Computed values

At the r2SCAN+rVV10 level, SbBSeS3 in P-1 shows a theoretical electronic band gap of 1.02 eV.
According to HSE06, tetragonal Cs3AuSn4 intermetallic in P-4m2 has a theoretical electronic band gap of 0.79 eV.
According to r²SCAN, orthorhombic hafnium niobium silicide (HfNbSi2) in Pmn21 has a theoretical electronic band gap of 0.00 eV.
At the r2SCAN+rVV10 level, trigonal bismuth tin telluride (Bi2Sn2Te5) in P-3m1 shows a theoretical electronic band gap of 0.00 eV.
According to HSE06, monoclinic SnGeSeS in P21/m has a theoretical electronic band gap of 1.28 eV.
According to G0W0 with spin-orbit coupling, monoclinic silver niobium oxide (AgNbO3) in C2/c has a theoretical electronic band gap of 3.85 eV. In the lab, AgNbO3 (phase not stated) shows a band gap of 2.86 eV.
According to r2SCAN+rVV10, ZrMoO5 in I4/mmm has a theoretical electronic band gap of 2.14 eV.
According to r²SCAN, orthorhombic hafnium molybdenum nitride (Hf3MoN6) in Ibca has a theoretical electronic band gap of 0.70 eV.
According to r²SCAN, rhombohedral aluminum nitride (AlN) in R-3m has a theoretical electronic band gap of 0.12 eV. As measured, AlN (hexagonal) has a band gap of 6.2 eV (300 K, direct).
At the HSE06 level, Y2SnSe4 in Pmm2 shows a theoretical electronic band gap of 1.13 eV.
According to r²SCAN, monoclinic samarium bismuth oxide (SmBiO4) in P21/c (remark: 4f levels left out) has a theoretical electronic band gap of 1.42 eV.
At the r²SCAN level, trigonal lanthanum hafnium oxide (LaHfO) in P3 shows a theoretical electronic band gap of 0.00 eV.
At the PBE0 level, Hf7ZrO16 in P1 shows a theoretical electronic band gap of 6.70 eV.
According to HSE06, Li4NbO5 in P-1 has a theoretical electronic band gap of 2.00 eV.
At the r²SCAN level, InAlO in Pm shows a theoretical electronic band gap of 0.00 eV.
At the r²SCAN level, cubic manganese molybdenum germanide (Mn2MoGe) in Fm-3m (without spin polarization) shows a theoretical electronic band gap of 0.00 eV.